DFT results

We ran PBEsol on HSE06 geometries on a S substitutional adjacent to a Te substitutional in c-elemental silicon (+1 charge state, S = 1/2, symmetry close to Cs) (remark: probably depends on the cell's size; sensitive to the k-mesh) and found that its total spin population on the S atoms is 0.03 electrons, its total spin population on the Si atoms is 0.96 electrons and its total spin population on the Te atoms is 0.01 electrons.